DFT results

alpha-quartz SiO₂(0001) bearing 9.7 geminal silanol groups per square nanometer, Cl atom (bonded to Al; one of 3 alike) of intact adsorbed AlCl3, coverage = 0.70/nm2
functional: PBEsol ΔSCF on r²SCAN+rVV10 geometries
remark: not checked against measurements
Cl 2p3/2 CLS vs. Al-bonded Cl in gas-phase AlCl₃: -1.70 eV